Computed values

B3LYP-D4/C-PCM with no outer waters predicts that [Au(C<sub>5</sub>H<sub>7</sub>O<sub>2</sub>)(OH)]− in water (linear, singlet, ligand bound by 1 C; ligand, in any protonation state: acetylacetonate) has an Au–C(ligand) bond length of 2.120 Å and an Au–OH distance of 2.061 Å.